First-principles data

LAK on r²SCAN geometries predicts that a Zn atom (bonded to 4 O; 3.95 Å from the defect) at an O vacancy (charge 0; the missing O was bonded to 3 Ga; nearest metals Ga at 1.4 Å, Ga at 1.7 Å, Ga at 2.4 Å, Zn at 3.4 Å and Zn at 3.7 Å) in Ga-Zn-O in the amorphous phase (Ga:Zn at. ratio 1:2) (remark: such values missed their lab check; a learned potential made the glass; includes a lasting rearrangement of the glass) has a quadrupole coupling C_Q of ⁶⁷Zn of 31.8 MHz.

LAK on r²SCAN geometries gives a Zn atom (bonded to 4 O; 3.92 Å from the defect) at an O vacancy holding one H (charge -1; as H on metal; the missing O was bonded to 2 In, 1 Ga and 1 Zn; nearest metals In at 2.0 Å, In at 2.2 Å, Zn at 2.5 Å, Ga at 3.0 Å and Zn at 3.1 Å) in a-In–Ga–Zn–O with cation ratio In:Ga:Zn = 2:1:3 (remark: such values missed their lab check; a learned potential made the glass; metals trap two of the electrons, and in HSE06 such forms are almost never as stable as charge +1) a quadrupole coupling C_Q of ⁶⁷Zn of -20.9 MHz.

LAK on r²SCAN geometries gives a Zn atom (bonded to 4 O; 2.89 Å from the defect) at interstitial H (charge +1; as a hydroxyl; nearest metals In at 2.5 Å, Zn at 2.5 Å, Zn at 2.6 Å, Zn at 2.8 Å and Zn at 2.8 Å) in In-Zn-O in the amorphous phase (In:Zn at. ratio 1:5) (remark: such values missed their lab check; a learned potential made the glass; includes a lasting rearrangement of the glass) a quadrupole coupling C_Q of ⁶⁷Zn of 12.1 MHz.

LAK on r²SCAN geometries predicts that a Zn atom (bonded to 4 O; 2.85 Å from the defect) at an O vacancy holding two H (charge 0; as two H on metals; the missing O was bonded to 4 Zn; nearest metals Zn at 2.0 Å, Zn at 2.1 Å, Zn at 2.4 Å, Zn at 2.8 Å and Zn at 2.9 Å) in Ga-Zn-O in the amorphous phase (Ga:Zn at. ratio 1:5) (remark: such values missed their lab check; a learned potential made the glass; includes a lasting rearrangement of the glass) has a quadrupole coupling C_Q of ⁶⁷Zn of -21.4 MHz.

r2SCAN gives a Zn atom (bonded to 4 O; 3.90 Å from the defect) at interstitial H (charge +1; as a hydroxyl; nearest metals Zn at 2.4 Å, Zn at 2.4 Å, Zn at 2.5 Å, In at 2.8 Å and Ga at 2.8 Å) in a-In–Ga–Zn–O with cation ratio In:Ga:Zn = 1:3:6 (remark: such values missed their lab check; a learned potential made the glass; includes a lasting rearrangement of the glass) a quadrupole coupling C_Q of ⁶⁷Zn of 22.8 MHz and a field-gradient asymmetry η of 0.60.

r2SCAN gives a Zn atom (bonded to 4 O; 3.27 Å from the defect) at interstitial H (charge +1; as a hydroxyl; nearest metals Zn at 2.3 Å, Zn at 2.4 Å, In at 2.6 Å, In at 2.8 Å and In at 2.9 Å) in amorphous In-Zn oxide (In:Zn = 1:3) (remark: such values missed their lab check; a learned potential made the glass) a quadrupole coupling C_Q of ⁶⁷Zn of 13.1 MHz and a field-gradient asymmetry η of 0.73.

r2SCAN predicts that a Zn atom (bonded to 5 O; to 4 O without the defect; 3.03 Å from the defect) at an O vacancy with one H 3.5 Å away (charge -1; as H on metal; the missing O was bonded to 2 In and 1 Zn; the metals nearest to the vacant site are In at 1.6 Å, Zn at 1.7 Å, Zn at 1.8 Å, In at 3.6 Å and Zn at 4.0 Å) in a-In–Ga–Zn–O with cation ratio In:Ga:Zn = 2:1:2 (remark: such values missed their lab check; a learned potential made the glass; metals trap two of the electrons, and in HSE06 such forms are almost never as stable as charge +1) has a quadrupole coupling C_Q of ⁶⁷Zn of 13.1 MHz and a field-gradient asymmetry η of 0.16.

LAK on r²SCAN geometries gives a Zn atom (bonded to 4 O; 3.01 Å from the defect) at an O vacancy holding two H (charge 0; as two H on metals; the missing O was bonded to 2 Ga and 1 Zn; nearest metals Ga at 1.7 Å, Ga at 2.0 Å, Zn at 2.4 Å, Zn at 3.0 Å and Zn at 3.3 Å) in Ga-Zn-O in the amorphous phase (Ga:Zn at. ratio 1:1) (remark: such values missed their lab check; a learned potential made the glass) a quadrupole coupling C_Q of ⁶⁷Zn of 19.4 MHz.

r2SCAN gives a Zn atom (bonded to 4 O; 3.01 Å from the defect) at interstitial H (charge -1; as H on metal; nearest metals Zn at 1.6 Å, Zn at 1.7 Å, In at 2.9 Å, In at 2.9 Å and Zn at 3.0 Å) in a-In–Ga–Zn–O with cation ratio In:Ga:Zn = 1:1:4 (remark: such values missed their lab check; a learned potential made the glass; usually not the lowest form at this charge) a quadrupole coupling C_Q of ⁶⁷Zn of 15.1 MHz and a field-gradient asymmetry η of 0.60.

LAK on r²SCAN geometries predicts that a Zn atom (bonded to 4 O; 2.74 Å from the defect) at an O vacancy holding two H (charge +2; as one H on metal and a hydroxyl; the missing O was bonded to 2 In and 2 Zn; nearest metals In at 2.1 Å, Zn at 2.1 Å, Zn at 2.4 Å, In at 2.8 Å and Zn at 3.0 Å) in In-Zn-O in the amorphous phase (In:Zn at. ratio 1:2) (remark: such values missed their lab check; a learned potential made the glass) has a quadrupole coupling C_Q of ⁶⁷Zn of -19.5 MHz.

HSE06 on r²SCAN geometries predicts that a Zn atom (bonded to 5 O at 2.03 to 2.25 Å) (the higher in coupling of 2 such) in In-Zn-O in the amorphous phase (In:Zn at. ratio 2:1) (pristine structure from quench run 5) (remark: such values missed their lab check; a learned potential made the glass) has a quadrupole coupling C_Q of ⁶⁷Zn of 20.4 MHz.

LAK on r²SCAN geometries gives a Zn atom (with a share of the trapped electrons; neighbours O at 1.95, 1.96 and 2.05 Å; nearest metal Ga at 2.65 Å; 1.91 Å from the defect) at an O vacancy holding one H (charge -1; as H on metal; the missing O was bonded to 1 In, 1 Ga and 2 Zn; nearest metals Ga at 1.5 Å, Zn at 1.9 Å, In at 2.0 Å, Zn at 2.7 Å and Zn at 2.8 Å) in a-In–Ga–Zn–O with cation ratio In:Ga:Zn = 5:1:6 (remark: such values missed their lab check; a learned potential made the glass; it may ionize in a larger cell; metals trap two of the electrons, and in HSE06 such forms are almost never as stable as charge +1) a quadrupole coupling C_Q of ⁶⁷Zn of -16.7 MHz and a field-gradient asymmetry η of 0.57.